ScGdGe (I4/mmm) | DFT-HSE06 | density of states within about 0.2 eV of the Fermi energy 0.297 states/eV per atom | DOS spin polarization near EF 58.31 % | maximum local spin moment 7.406 μ_B